First-principles data

crystal  space group  theory  spontaneous polarization [μC cm⁻²]
BaBi2O6  P-31m  r²SCAN, at 0 K, by one route  0